Calculated properties

Sc$_{6}$RuCu in I4/mmm, tetragonal by r²SCAN -> states at the Fermi level 0.79 per eV per atom
Sc6Pd5Sb in Cmmm by r²SCAN -> field gradient Vzz (Sb) 2.17 ×10²¹ V/m², field gradient's asymmetry (Sb) 0.95, quadrupole coupling size (Sb) 28.5 MHz, highest NQR line (Sb) 7.60 MHz
VFe2Ir in P4/mmm by r²SCAN -> volume 12.8 Å³ per atom
Y$_{3}$Rh$_{2}$Sn$_{3}$ in Cmcm, orthorhombic by r²SCAN -> electrons per atom (filled shells, Sn 5p) 2.9, band centre from the Fermi level (filled shells, Sn 5p) -2.64 eV
Ag$_{2}$ZnPdF$_{6}$ in P2$_{1}$/c, monoclinic by r²SCAN -> bulk modulus 68 GPa
BaCaGaGeN in P21/m by r²SCAN -> wavelength (dip in reflectance) 720 nm, reflectance (dip in reflectance) 35 %
Zr3Au2Al in Fd-3m by r²SCAN -> absorption of a small sphere in water (400 to 700 nm) 19 μm²/μm³, absorption of a small sphere in water (700 to 1350 nm) 5.1 μm²/μm³
La$_{10}$RuAl$_{3}$ in P6$_{3}$/mmc, hexagonal by r²SCAN -> mean Bader basin volume (La) 31.1 Å³, mean Bader basin volume (Ru) 29.4 Å³, mean Bader basin volume (Al) 33.6 Å³
YScNi in P2$_{1}$/m, monoclinic by r²SCAN -> volume 21.2 Å³ per atom
Ba$_{2}$RhGa$_{7}$ in P$\bar{4}$m2, tetragonal by r²SCAN -> plasma frequency 3.65 eV, rms Fermi velocity 5.97 ×10⁵ m/s, resistivity times mean free path 23.9 ×10⁻¹⁶ Ω m², lowest plasma frequency 2.68 eV, highest plasma frequency 4.05 eV, resistivity times mean free path along best axis 20.0 ×10⁻¹⁶ Ω m²
Ca$_{2}$Ag$_{2}$Zn$_{15}$ in R$\bar{3}$m, rhombohedral by r²SCAN -> electrons per atom (filled shells, Ag 4d) 9.9, band centre from the Fermi level (filled shells, Ag 4d) -5.31 eV, electrons per atom (filled shells, Zn 3d) 10, band centre from the Fermi level (filled shells, Zn 3d) -7.73 eV
FeInF6 in P-31c by r²SCAN+U -> elastic constant (C11) 63.3 GPa, elastic constant (C12) 20.3 GPa, elastic constant (C13) 39.1 GPa, elastic constant (C33) 111 GPa, elastic constant (C44) 56.6 GPa, elastic constant (C15) 7.1 GPa
Mg$_{3}$Pd$_{4}$Ga$_{4}$ in Immm, orthorhombic by r²SCAN (remark: metallic, and in good metals electrons carry most of the heat) -> bulk over shear modulus 4.58, longitudinal sound speed 4.23 km/s, transverse sound speed 1.74 km/s, mean sound speed 1.97 km/s, Debye temperature 229 K, minimum lattice thermal conductivity 0.66 W/(m K)
AgCuO$_{2}$ in C2/m, monoclinic by HSE06 + spin-orbit coupling -> mean electron mass 1.10 electron masses
ZrCoRu$_{2}$B in P4/mmm, tetragonal by r²SCAN -> interband ε2 (3 eV) 29, interband ε2 (5 eV) 12
Zr$_{4}$Zn$_{2}$In in Cc, monoclinic by r²SCAN -> mean Bader basin volume (Zr) 18.3 Å³, mean Bader basin volume (Zn) 21.5 Å³, mean Bader basin volume (In) 28.0 Å³
ScZr$_{2}$Sn in P4/mmm, tetragonal by r²SCAN -> nearest neighbours (Sc–Sn) 3.13 Å, nearest neighbours (Zr–Zr) 3.13 Å
Cu2V2O7 in P-1 by r²SCAN -> electrons per atom (filled shells, Cu 3d) 9.1, band centre from the valence band top (filled shells, Cu 3d) -2.01 eV, electrons per atom (filled shells, V 3d) 2.9, band centre from the valence band top (filled shells, V 3d) -3.86 eV, electrons per atom (filled shells, O 2p) 4.9, band centre from the valence band top (filled shells, O 2p) -3.20 eV
Ti$_{2}$Ni$_{2}$Ir$_{2}$ZnAl in P$\bar{4}$m2, tetragonal by r²SCAN -> bulk modulus 210 GPa
Sr$_{5}$Rh$_{14}$B$_{10}$ in Fmmm, orthorhombic by r²SCAN -> elastic constant (C11) 332 GPa, elastic constant (C12) 111 GPa, elastic constant (C13) 102 GPa, elastic constant (C22) 298 GPa, elastic constant (C23) 115 GPa, elastic constant (C33) 365 GPa
Cs3LaAc2S6 in C2/m by r²SCAN+rVV10 -> distance to the next valence band 0.00 eV
C$_{12}$H$_{16}$BrFN$_{2}$Pd in P$\bar{1}$, triclinic by r²SCAN+rVV10 -> nearest neighbours (N–H) 1.02 Å, nearest neighbours (H–C) 1.08 Å, nearest neighbours (N–C) 1.16 Å, nearest neighbours (C–F) 1.36 Å, nearest neighbours (C–C) 1.38 Å, nearest neighbours (Pd–C) 1.90 Å
BaGa2Sn2 in I4/mmm by r²SCAN -> mean Bader basin volume (Ba) 28.0 Å³, mean Bader basin volume (Ga) 22.9 Å³, mean Bader basin volume (Sn) 30.5 Å³
Tl$_{3}$RuBr$_{6}$ in P2$_{1}$/c, monoclinic by r²SCAN+rVV10 -> other spins edge below the valence band top 0.26 eV, other spins edge above the conduction band bottom 0.84 eV